Calculated properties

- monoclinic YSc4AlN6 (space group C2/m, #12): DFT-PBE energy of mixing ΔE_mix (reference states: YSc5N6 and YAl5N6, both in space group C2/m) 57.24 meV atom⁻¹
- monoclinic Li2Au5 (space group C2/m, #12): PET-OMAD-S (machine-learned potential) volume per atom 15.9 Å3/atom
- hcp Cd (space group P63/mmc), (0001) surface, 16.9 Å film: PBEsol+SOC DOS within ~0.2 eV of EF 0.239 states/eV per atom
- orthorhombic Ge2Si (space group Imma, #74): DFT-PBEsol formation energy 0.02 eV per atom